First-principles data

r²SCAN predicts that Nd substituting for La in LaCoH6 (space group R-3m) (1 in 4) has a total magnetic moment per cell of 3 μ_B and a maximum spin magnetic moment on a single atom of 3.060 μ_B. PBEsol+SOC gives Mo substituting for In in chalcopyrite AgInS2 (space group I-42d) (1 in 8) a total magnetic moment per cell of 1.065 μ_B, a maximum spin magnetic moment on a single atom of 0.763 μ_B and a max. abs. orbital moment on a single atom of 0.009 μ_B. B3LYP gives Cu substituting for Zn in MgHgZn2Se4 (space group I-42m) (1 in 8) (remark: doubtful) a total magnetic moment per cell of 0.999 μ_B and a maximum spin magnetic moment on a single atom of 0.250 μ_B. r²SCAN predicts that a substitutional bismuth impurity at the tellurium site (site 3 of 7) in Zn₇HgSeTe₇ (space group Pm) (1 in 14) (remark: doubtful) has a total magnetic moment per cell of 0.333 μ_B and a maximum spin magnetic moment on a single atom of 0.070 μ_B. r²SCAN gives a substitutional gallium impurity at the vanadium site in V₂UO₆ (space group P3̄1m) (1 in 6) a total magnetic moment per cell of 10 μ_B and a maximum spin magnetic moment on a single atom of 1.111 μ_B. rVV10 gives Ag₂BC₁₁F₁₀ (space group Cm) (middle pair) a total magnetic moment per cell of 0.000 μ_B and a maximum spin magnetic moment on a single atom of 0.163 μ_B. PBEsol+D3(BJ) predicts that a substitutional bromine impurity at the tellurium site in zinc-blende MgTe (1 in 27) (remark: doubtful) has a total magnetic moment per cell of 0.399 μ_B and a maximum spin magnetic moment on a single atom of 0.009 μ_B. EV93 gives the neutral oxygen vacancy (site 1 of 2) in MnSr₂AsO₆ (space group I4/m) (40-atom cell) a total magnetic moment per cell of 18 μ_B and a maximum spin magnetic moment on a single atom of 4.026 μ_B.